First-principles data

Compound & System & Theory & Remark & Result \\
\hline
a free-standing (001) film of 6 cation layers cut from polar orthorhombic (Pca21) HfO2 & polar axis c, with 1 H2O taken up on each face and 1 × (H⁺ taken off on the positive face and H⁺ added on the negative face) per 26 Å² cell & PBEsol on r2SCAN+rVV10 geometries & not checked against measurements; rough, as the bare film leaves this phase & reaction energy per cell of the bare film taking up H₂O (negative when exothermic) -2.649 eV \\
Ru(0001), with a quarter layer of O in hcp hollows (2×2) & surface Ru atom (bonded to H and 9 Ru, and to B of the adsorbate; 1.2 Å below the adsorbate-free surface's top heavy atom) beside intact adsorbed BH3, coverage 0.99 per nm² & r2SCAN on r2SCAN+rVV10 geometries & at best metastable, as a reacted form is lower & ground-state partial charge on Ru from Bader analysis 0.07 e; Bader charge on Ru in the core-hole state, including the charge of the hole -0.25 e \\
AlCp adsorbed on Al/Ni-terminated NiAl(110) & - & rev-vdW-DF2 & this method missed its lab check & formation energy (against AlCp(g)) -2.35 eV; formation energy relative to Al(s), CH₄(g) and H₂(g) 4.37 eV \\
reaction NH₂* + O* → NH* + OH* on Si-terminated CoSi₂(111) & - & rev-vdW-DF2 & not checked against measurements & surface reaction energy ΔE, each adsorbate in its own cell 0.58 eV \\
a-InGaZnO₄ (low density, 5.53 g/cc) & In atom (with a share of the trapped electrons; neighbours O at 2.17, 2.18, 2.18 and 2.24 Å; nearest metal Ga at 2.62 Å; 3.84 Å from the defect) at interstitial H (charge -1; as a hydroxyl; nearest metals Ga at 2.6 Å, Ga at 2.7 Å, Zn at 2.8 Å, In at 2.9 Å and In at 3.0 Å) & DFT-r2SCAN & not checked against measurements; a learned potential made the glass; metals trap two of the electrons, and in HSE06 such forms are almost never as stable as charge +1; includes a lasting rearrangement of the glass; without the cell's charged background, about 0.2 eV higher per unit of positive charge; with the core hole its sign may differ & initial-state In 1s binding energy relative to the average for indium in the defect-free film -0.02 eV; change in the atom's initial-state In 1s binding energy on introducing the defect 0.50 eV \\
aqueous species Cu(CH₄N₂S)(H₂O)₃⁺ & distorted tetrahedral, singlet, ligand bound by 1 S; ligand, in any protonation state: thiourea & B3LYP-D4/C-PCM with no outer waters & - & O-H bond distance (most positive H) 0.970 angstrom; zero-point energy (ZPE) 349.1 kJ mol⁻¹; Cu coordination number 4 \\
the gas-phase reaction Sn(NMe2)4 → SnH(NMe2)3 + MeN=CH2 & - & CCSD(T)//PBE0-D3(BJ) & not checked against measurements & enthalpy of activation, ΔH‡, at T = 298 K for one step 231.7 kJ mol⁻¹ \\
gaseous methoxo(methyl)bis(methylcyclopentadienyl)hafnium (Hf(MeCp)2Me(OMe)) & Hf atom (bonded to O and 11 C), isolated-molecule calculation & RPBE ΔSCF on r2SCAN+rVV10 geometries & its lab check passed, but lacked some of these elements; less sure for a transition metal in a compound & Hf 4f7/2 BE shift from Hf with 4 bonded Cl neighbors in HfCl₄ vapor -3.30 eV \\
bare C54-TiSi2(001) versus amorphous SiO2 with 4.1 OH per nm² & initial uptake of HfCl4 after the inhibitor trimethoxy(propyl)silane (100 Pa; a full layer wherever it stays), precursor at 10 Pa & transition-state theory on rev-vdW-DF2//r2SCAN+rVV10 (no better than guessing on published processes) & this method missed its lab check on sticking probabilities; first steps on ideal surfaces, not a film's selectivity; one patch of a glass that a learned potential made; the slab has a lower form; this approach missed its lab check on selectivity; uptake on TiSi2(001) is rough & log₁₀ of the uptake-rate ratio of TiSi₂(001) to SiO₂ at 150 °C 0.1; log₁₀ of the uptake-rate ratio of TiSi₂(001) to SiO₂ at 250 °C 0.4; log₁₀ of the uptake-rate ratio of TiSi₂(001) to SiO₂ at 350 °C 1.0 \\
originally pristine α-quartz SiO₂(0001) siloxane surface that has adsorbed 3.5 HBr per square nanometer & removal of one surface atom as H2O(g), simulation cell with a 1.44 nm² cross-section parallel to the surface & r2SCAN+rVV10 & not checked against measurements; a rebuilt layer, which a real surface needn't reach; an upper bound & energy required for removal at the least strongly held site found, any ligands being taken from the surface 1.59 eV \\
clean (100) surface of TiN & reaction Ru(chd)(CO)3 → C9H7O3Ru* + H* (by C-H scission, on the surface's metal atoms; Ru(chd)(CO)3 = tricarbonyl(1,3-cyclohexadiene)ruthenium) at a full inhibitor layer of acetylacetone (enol) (bound by Hacac → C5H7O2* + ½ H2; 3.4 per nm²), less one molecule per cell,, A = 1.78 nm², P = 10 Pa & transition-state theory on optB88-vdW//r2SCAN+rVV10 & not checked against measurements; from a constrained structure, not a true saddle; its electronic state is in doubt; the final products' energy is unknown; with estimated vibrations & common logarithm of the net per-site reaction rate in s⁻¹ at 150 °C, competition from other reactions ignored -19.9; common logarithm of the net per-site reaction rate in s⁻¹ at 250 °C, competition from other reactions ignored -16.5; common logarithm of the net per-site reaction rate in s⁻¹ at 350 °C, competition from other reactions ignored -14.1 \\
aqueous [Sn(NH3)4]²⁺ & distorted seesaw, singlet & B3LYP-D4/C-PCM with no outer waters & - & N-H bond distance (most positive H) 1.025 angstrom; zero-point energy (ZPE) 398.5 kJ mol⁻¹; Sn coordination number 4 \\